Simulation summary

DFT-PBEsol run on Fe4CoSb4 (I4/m) (remark: doubtful: the cell and its end members may not have kept one structure) finished: E_mix (ref. Fe5Sb4 and Co5Sb4, both I4/m) = 31.63 meV/atom